* HCOOH* → COOH* + H* on Mo(110) already carrying 10.7 × 10¹⁴ CO/cm², in-plane cell area 1.12 nm²: harmonic transition-state theory on r2SCAN+rVV10//rev-vdW-DF2 (remark: the same calculation in rev-vdW-DF2 missed its lab check on clean surfaces' barriers; the barrier may be too high, as the path starts above the reactants' lowest state) decadic logarithm of the forward rate coefficient in s⁻¹ at 200 °C 5.4, decadic logarithm of the forward rate coefficient in s⁻¹ at 300 °C 6.8, decadic logarithm of the forward rate coefficient in s⁻¹ at 400 °C 7.8, log10 of the reverse rate coefficient in s⁻¹ per surface site at 300 °C, for unit coverages of the reacting species 0.3
* the reaction CH3OH* → CH2OH* + H* on Rh(111) precovered with 1.9 (Cp) per nm², 1.57 nm² cell: harmonic transition-state theory on r2SCAN+rVV10//rev-vdW-DF2 (remark: the same calculation in rev-vdW-DF2 missed its lab check on clean surfaces' barriers; the slab's lower magnetic state isn't used) decadic logarithm of the forward rate coefficient in s⁻¹ at 200 °C 6.9, decadic logarithm of the forward rate coefficient in s⁻¹ at 300 °C 7.7, decadic logarithm of the forward rate coefficient in s⁻¹ at 400 °C 8.4, log10 of the reverse rate coefficient in s⁻¹ per surface site at 300 °C, for unit coverages of the reacting species 6.3